Calculated properties

Task: estimate the HSE result for the Pt interstitial in trigonal tellurium (remark: this charge state isn't settled).
Answer: minimum Pt–Te interatomic distance in charge state +2 2.53 Å and minimum Pt–Te interatomic distance in charge state 0 2.54 Å